Simulation summary

Compound & Space group & System & Functional & Remark & Result \\
\hline
AlN (P63mc) with Sb on 2.78% of the N sites (1.3×10²¹ cm⁻³) & - & periodic array of neutral dopants, at the undoped r2SCAN lattice, no spin-orbit coupling & TASK on r2SCAN geometries & not checked against measurements & doping-induced shift of the lowest level of the split conduction band edge -0.121 eV; unfolding weight of the lowest-energy CBM sublevel 82 %; doping-induced shift of the second-lowest level of the split conduction band edge 1.323 eV; spectral weight of the second-lowest level formed by splitting of the conduction band edge E$_{c}$ 8 % \\
α-cristobalite SiO2(101) with 4.9 single silanols per nm² & - & band of the umbrella of CH3 bonded to Al (4 modes per cell) at the reacting site after the step O-SiMe3* + Al2Me6 → O-Al2Me5* + SiMe4 (earlier: SiMe3(NMe2) binds at O-H and loses NMe2 as HNMe2), 1.6 nm² cell & r2SCAN+rVV10 & such values missed their lab check in r2SCAN+rVV10; the product may have lower forms & position of the band's lowest-lying mode in the harmonic approximation 1187 1/cm; harmonic frequency ω of the band's highest-frequency mode 1221 1/cm; harmonic frequency ω seen with the IR field perpendicular to the surface plane 1217 1/cm; harmonic frequency ω as probed by a surface-parallel IR field 1195 1/cm \\
amorphous indium gallium zinc oxide with an atomic ratio of In:Ga:Zn = 3:1:2 & - & O atom (bonded to 2 In and 1 Ga; 2.58 Å from the defect) at an O vacancy with one H 4.4 Å away (charge -1; as H on metal; the missing O was bonded to 3 In; the metals nearest to the vacant site are In at 1.5 Å, In at 2.2 Å, Ga at 2.5 Å, In at 2.7 Å and In at 3.5 Å) & DFT-r2SCAN & such values missed their lab check; a learned potential made the glass; it may ionize in a larger cell; metals trap two of the electrons, and in HSE06 such forms are almost never as stable as charge +1; includes a lasting rearrangement of the glass & ¹⁷O quadrupolar coupling constant C_Q 6.20 MHz; asymmetry parameter of the nuclear quadrupole interaction 0.69 \\
ZrO$_{2}$ with the monoclinic P21/c structure, Nd acceptors on 6.25% of the cation sublattice, O-site vacancies (1.56%) providing charge compensation & - & epitaxially strained to the (111) plane of the polar phase at 0% biaxial strain, in its own lowest-energy orientation, single Zr$_{30}$Nd$_{2}$O$_{63}$ SQS & DFT-r2SCAN & not checked against measurements & energy referenced to the polar Pca21 film 60.9 meV per formula unit \\
C interstitial near the polar-face interfaces of SiO$_{2}$ on 4H-SiC, model 3 & - & 4.9 Å into the amorphous SiO$_{2}$ from interface 1, the Si face, (0001), of 4H-SiC against SiO$_{2}$, bonded to 1 O + 1 Si at charge +2, bonded to 1 O + 2 Si at charge -1 & DFT-HSE06 & one site in one model; includes a wider rearrangement of the stack; this method missed its lab check & disproportionation energy U_eff for 2 D^q → D^(q+1) + D^(q−1), q = 0 2.55 eV \\
m-Hf$_{0.5}$Zr$_{0.5}$O$_{2}$ (space group P21/c) with uncompensated oxygen vacancies at 3.12% of oxygen sites & - & epitaxially strained to the (111) plane of the polar phase at 0% biaxial strain, in its own lowest-energy orientation, single Hf$_{16}$Zr$_{16}$O$_{62}$ SQS & HSE06 on r2SCAN+rVV10 geometries & not checked against measurements; the monoclinic phase is strongly distorted & highest occupied level relative to that of the polar Pca2_1 film, aligned at the anions 0.47 eV; anion-aligned conduction band edge, with the polar Pca21 film's conduction band edge as zero -0.05 eV \\
gas-phase protolysis Cu(dmap)2 + H2O2 → Cu(dmap)(OOH) + Hdmap & - & Hdmap: 1-dimethylamino-2-propanol, dmap: 1-dimethylamino-2-propoxide & r2SCAN-D4//ωB97X-D3(BJ) & the same calculation in ωB97M-V missed its lab check on transition metals' reaction enthalpies & heat of reaction ΔH at 298 K 58.8 kJ/mol \\
dissociation of adsorbed H$_{2}$O$_{2}$ into adsorbed OOH and H on the Rh(111) surface precovered with 1.9 MeCp ligands per nm² & - & simulation cell of 1.57 nm² in the surface plane & harmonic transition-state theory on r2SCAN+rVV10//rev-vdW-DF2 & the same calculation in rev-vdW-DF2 missed its lab check on clean surfaces' barriers; any barrier to entering the layer is left out; the slab's lower magnetic state isn't used & log10(reaction probability per collision from the gas) at 300 °C, site blocking by the layer ignored 0.0 \\
bare anatase TiO2(101) & - & N atom (in C4H12HfN2; bonded to 2 C and Hf, and to Ti of the surface) of the adsorbed product of the step Hf(NMe2)3* → Hf(NMe2)2* + NMe2* (earlier: Hf(NMe2)4 dissociates at its bond to NMe2), coverage 0.86 per nm² & r2SCAN ΔSCF on r2SCAN+rVV10 geometries & its lab check passed, but had no case like this; the product may have lower forms & E$_{B}$(N 1s) (adsorbate-free surface E$_{vac}$ = 0, calibrated to one experimental line) 403.32 eV \\
RhAl & Pm-3m & Y migration by the vacancy mechanism, on Al's site, paired with a vacancy of Al & DFT-r2SCAN & - & Bader atomic charge of yttrium in the transition-state configuration 1.56 e; μ(Y) at the transition state 0 μB; saddle-point relaxation volume 13.6 Å^3; closest Y-Rh contact in the saddle-point configuration 2.66 Å; closest Y-Al contact in the saddle-point configuration 3.02 Å \\
baddeleyite (ZrO$_{2}$) & - & La$_{Zr}$-Y$_{Zr}$ associate, lowest-energy structure taken separately for each charge & DD-r2SCAN & the pair may not be bound; not checked against measurements & ΔV$_{rel}$ (q = -2, E$_{F}$ = E$_{V}$) 21.8 Å^3; relaxation volume of the defect with charge -2, electron chemical potential at the CBM 21.2 Å^3; strain derivative of the defect formation energy, dE_f/dε, for biaxial tension in the (001) plane, q = -2, E$_{F}$ at the VBM -413 meV/%; dE_f/dε (uniaxial stress ∥ [100], tensile ε > 0, q = -2, E$_{F}$ = E$_{VBM}$) -183 meV/% \\
one Ta atom on suspended single-layer 1H-MoSe$_{2}$ with two adjacent Se2 double vacancies, each an empty column & - & - & RPBE on r2SCAN+rVV10 geometries & not checked against measurements; leaving the opening costs more; at its deepest site the atom has taken the place of one Mo, which it pushed off & penetration barrier through the sheet from the most stable site 0.91 eV \\
a-InGaO (In:Ga = 1:1) & - & 108 O atoms, sample 8, generated by quenching, no defect introduced & HSE06 on r2SCAN geometries & such values missed their lab check; a learned potential made the glass & site-averaged absolute value of C_Q for ¹⁷O (all O sites) 4.28 MHz; mean absolute ¹⁷O C_Q of the 70 OM3 sites (M = metal) 5.02 MHz; mean absolute ¹⁷O C_Q of the 37 OM4 sites (M = metal) 2.84 MHz \\
Ce-doped rutile GeO$_{2}$ (P42/mnm) with 6.25% of the Ge sites substituted (2.2×10²¹ cm⁻³) & - & periodic array of neutral dopants, undoped r2SCAN lattice, site symmetry mmm, no SOC & TASK on r2SCAN geometries & not checked against measurements; another form is close in energy, and other methods may prefer it & mean energy of the Ce f level in the conduction band (above the valence band edge) 3.84 eV; bottom of the Ce f level in the conduction band (above the valence band edge) 3.66 eV; top of the Ce f level in the conduction band (above the valence band edge) 4.03 eV; filling of the Ce f level in the conduction band 0.0 %; share on Ce of the Ce f level in the conduction band 90 % \\
interstitial B at the metastable form of the coincidence interface of C54 TiSi2(001) with N-terminated wurtzite AlN(000-1) & - & one solute atom in 0.79 nm², cells matched 4:9 at the surfaces, in-plane twist 0.1°, AlN strains 2.5% and 1.9%, abc setting ordered shortest to longest & DFT-PBEsol & the same calculation in r2SCAN missed its lab check; an idealized interface, with no sites tried inside the AlN; the clean interface may be only metastable; the conductor would break within itself first; the fracture surfaces are metastable; includes a transfer of charge that parted faces wouldn't have & Rice-Wang change in work of separation per solute atom, solute on the AlN fracture surface (negative if embrittling) -3.30 eV \\
short-circuited TaN(111)/Al$_{0.86}$Sc$_{0.14}$N(0001)/TaN(111) capacitor with a wurtzite film and Ta-terminated electrodes & - & 8-cation-plane alloy slab with ordered zigzag chains of the minor cation, TaN in the NaCl structure epitaxially strained to the slab, atomically abrupt contacts, no domain walls & LDA on r2SCAN+rVV10 geometries & not checked against measurements; an electrode reconstructed & out-of-plane internal field E$_{int}$ in the film (positive if parallel to the polarization) 0.9 MV/cm \\
diamond cubic Si & Fd-3m & Ge on Si's site next to interstitial Cu, charge 0, spin 1/2, about C2v symmetry, nucleus: Si with 3 Si at 2.35 to 2.38 Å, 1 Ge at 2.44 Å and 1 Cu at 2.45 Å, 2.45 Å from the atom with the most spin, mean of 2 alike & DFT-HSE06 & probably depends on the cell's size & ∫(ρ↑ − ρ↓) dV over the atom's Voronoi cell 0.015 electrons; s-projected spin magnetization within the atom's PAW sphere 0.003 electrons; net p-electron spin within the atom's projector augmented-wave sphere -0.001 electrons; N$_{d}$↑ − N$_{d}$↓ in the atom's PAW sphere 0.004 electrons \\
hydroxyl-covered (0001) face of alpha-Al$_{2}$O$_{3}$ bearing 15.3 bridged OH groups per square nanometre & - & C atom (in C6H14AlO2; bonded to H, O and 2 C; one of 2 alike) of the adsorbed product of the step O-H* + Al(OiPr)3 → O-Al(OiPr)2* + iPrOH, at a coverage of 0.73/nm² & PBEsol ΔSCF on r2SCAN+rVV10 geometries & not checked against measurements; the product may have lower forms & core-level C 1s binding-energy shift (relative to C bonded to H, O and 2 C in gaseous Al(OiPr)3) -1.73 eV \\
gaseous Zr(OMe)4(NCMe) & - & name: (acetonitrile)tetramethoxozirconium & PBE0-D3(BJ)//ωB97X-D3(BJ) & not checked against measurements & IE_v 8.39 eV; adiabatic ionization potential 7.68 eV; E(neutral) − E(anion) at the rearranged anion geometry 2.59 eV \\
gaseous SiEt3Cl & - & name: chlorotriethylsilane & binary-encounter-Bethe (BEB) theory on Hartree-Fock orbitals with an ωB97M-V threshold & this method missed its lab check & maximum total ionisation cross section by electron impact 22.7 Å² \\
Cl atom transfer from adsorbed SiCl$_{2}$I$_{2}$ to the Si-terminated Mo$_{5}$Si$_{3}$(110) surface, leaving SiClI$_{2}$* & - & - & harmonic transition-state theory on RPBE//rev-vdW-DF2 & DFT didn't follow the whole path; the reactant is unbound in this method, so this means little & log10 of the forward rate coefficient in s⁻¹ at 200 °C 11.8; log10 of the forward rate coefficient in s⁻¹ at 300 °C 11.9; log10 of the forward rate coefficient in s⁻¹ at 400 °C 12.0 \\
β-Ga2O3 & C2/m & Fe on Ga's site next to Mg on Ga's site, in its lowest form at each charge & DFT-HSE06 & the supercell may bias an open shell's anisotropy; not checked against measurements & biaxial strain coefficient of the formation energy, (001) plane, tensile strain positive, charge state q = 0 -38 meV/%; strain coefficient of the formation energy for uniaxial stress along [100], tension positive, charge state q = 0 -44 meV/% \\
monolayer PbSnTe$_{2}$ in the SnS structure, Sn and Te on top, Pb and Te at the bottom & - & structure relaxed starting from a polar configuration & DFT (LDA) & not checked against measurements; it has no polar well & length of the armchair lattice vector 4.478 Å; zigzag lattice parameter a$_{zz}$ 4.478 Å; thickness measured from the bottom atomic plane to the top atomic plane 3.19 Å; metal off-centring along the armchair axis -0.002 Å; step in the planar-averaged electrostatic potential, upper vacuum minus lower -0.247 V \\
asymmetric 48.9° grain boundary (1 -4 0)/(-10 -2 7) (Σ51) in fluorite PtAl2 & - & - & PBEsol + Landauer transport & the same calculation in r2SCAN missed its lab check on pure metals' clean boundaries & resistance–area product (RA) 0.973 fΩ m²; average electron reflection coefficient, incident from the (1 -4 0) grain 47.7 %; average electron reflection coefficient, incident from the (-10 -2 7) grain 46.6 %; areal Landauer conductance 0.4848 ×10¹⁵ S/m² \\
gaseous Zr(vinyl)(NMe2)2 & - & name: bis(dimethylamido)(vinyl)zirconium & ωB97M-V//ωB97X-D3(BJ) & not checked against measurements & adiabatic electron affinity (AEA) 0.09 eV \\
MgO & - & Ti$_{Mg}$, charge +1, spin 1/2, about D4h symmetry & DD-PBE0 on HSE06 geometries & - & integrated spin density summed over all Mg sites 0.01 electrons; integrated spin density summed over all O sites 0.10 electrons; integrated spin density summed over all Ti sites 0.90 electrons \\
a-Si:H supercell of composition H$_{12}$Si$_{108}$ (hydrogen atomic fraction 10%) & - & reaction Si-Si + H2S → Si-SH + H-Si of one molecule with one Si-Si bond, at one 2.29 Å bond picked as typical, with the attacked Si bonded to 1 H and 3 Si, and the leaving Si to 4 Si at angles of 103°, 113° and 123° to the bond, with the molecule beside it, before it reacts & r2SCAN+rVV10 & a learned potential made the glass & distance between the attacked and leaving Si atoms 2.29 Å; separation between the Si under attack and the incoming molecule's S 4.43 Å; S–H distance (S from the molecule, H the transferred atom) 1.34 Å; d(Si_leaving–H_transferred) 4.84 Å \\
quartz-type GeO$_{2}$ & - & Al$_{Ge}$-Al$_{Ge}$ associate, charge -1, spin 1/2, about C1 symmetry, nucleus: O with 1 Ge at 1.71 Å and 1 Al at 1.73 Å, 2.73 Å from the atom with the most spin & r2SCAN on HSE06 geometries & in a test radical the isotropic part was over 25% off the all-electron value & a$_{iso}$(¹⁷O) -12.7 MHz; anisotropic part b of the ¹⁷O hyperfine interaction (A∥ = a$_{iso}$ + 2b) -12.5 MHz \\
ZrN (100) surface, bare before adsorption, with 19.1 × 10¹⁴ H atoms/cm² adsorbed & - & reaction H(g) → H(surface), lateral cell area of 0.84 nm² & rev-vdW-DF2//r2SCAN+rVV10 & not checked against measurements; a rebuilt layer, which a real surface needn't reach & mean ΔE$_{rxn}$ from zero up to this coverage -2.45 eV \\
(Mg, Mo):ZrO$_{2}$, antipolar orthorhombic Pbca, Mg/(all cations) = 3.12%, Mo/(all cations) = 3.12% & - & cell and ions relaxed to zero stress, single Zr$_{30}$MgMoO$_{64}$ SQS cell & DFT-PBEsol & not checked against measurements & shortest cell edge in the pseudocubic setting 5.013 Å; intermediate-length cell edge in the pseudocubic setting 5.066 Å; largest of the three pseudocubic cell lengths 5.236 Å \\
an O vacancy near the interface of orthorhombic HfO2(100) on amorphous SiO2 & - & 1.9 Å into the amorphous SiO2 from interface 1, total charge 0, reaction: Si-Si + H2O → Si-OH + H-Si & HISS & one path at one site in one model; the bonds that change differ from those named; not checked against measurements & energy of the reaction-path starting point relative to the neutral site and H$_{2}$O at infinite separation -0.62 eV; E$_{TS}$ − E(site⁰) − E(H$_{2}$O, gas) 1.75 eV; energy of the reaction-path end point relative to the neutral site and H$_{2}$O at infinite separation -0.21 eV \\
interstitial hydrogen in amorphous indium tungsten oxide (In:W = 14:1) & - & 156-atom model no. 4, E$_{F}$ = E$_{CBM}$, chemical potential from ½H$_{2}$ & DD-PBE0 & a learned potential made the glass; the activation energy is too high, to judge by measurements on In-Ga-Zn oxides & combined formation (lowest) and long-range migration energy, E$_{f}$ + E$_{b}$, in the +1 charge state -0.05 eV \\